HSE06 predicts that Si on Hf's site next to interstitial H in HfSiO4 in I41/amd (charge 0, spin 1/2, about C1 symmetry, nucleus: O with 2 Si at 1.66 to 1.70 Å and 1 Hf at 2.35 Å, 1.7 Å from the atom with the most spin) (remark: this charge is never the stable one) has a p-orbital spin population in the atom's PAW sphere of 0.034 electrons. HSE06 predicts that F on O's site next to La on Hf's site in HfO2 in Pca21 (charge -1, spin 1/2, on the O site with 3 Hf at a mean 2.10 Å, about C1 symmetry, nucleus: O with 4 Hf at 2.12 to 2.22 Å, 2.12 Å from the atom with the most spin) (remark: this charge is never the stable one; the electron may be partly the host's own) has a p-orbital spin population in the atom's PAW sphere of 0.025 electrons. HSE06 gives S on N's site next to Ti on Al's site in wurtzite AlN in P63mc (charge +1, spin 1/2, about Cs symmetry, nucleus: N with 3 Al at 1.86 to 1.88 Å and 1 Ti at 1.99 Å, 1.99 Å from the atom with the most spin, mean of 2 alike) a p-orbital spin population in the atom's PAW sphere of 0.005 electrons. HSE06 gives Ga-site Li complexed with an O monovacancy in β-gallium(III) oxide in C2/m (charge +1, spin 1/2, on the Ga site with 4 O at a mean 1.84 Å and the O site with 3 Ga at a mean 1.91 Å, about C1 symmetry, nucleus: O with 3 Ga at 1.86 to 1.90 Å, 2.9 Å from the atom with the most spin) a p-orbital spin population in the atom's PAW sphere of 0.024 electrons. HSE06 predicts that Mg on Zr's site next to Ta on Zr's site in monoclinic ZrO2 in P21/c (charge 0, spin 1/2, about C1 symmetry, nucleus: O with 1 Mg at 2.18 Å and 2 Zr at 2.20 to 2.26 Å, with the most spin) (remark: this charge is never the stable one) has a p-orbital spin population in the atom's PAW sphere of 0.690 electrons.